First-principles data

compound	space group	case	theory	result
cubic ordered Cd$_{0.75}$Zn$_{0.25}$S(100) surface	P$\bar{4}$3m	-	r²SCAN+rVV10	surface energy σ 0.8 J/m2
monoclinic MgNb$_{15}$C$_8$	Cm	non-spin-polarized	r2SCAN	K$_0$ 212 GPa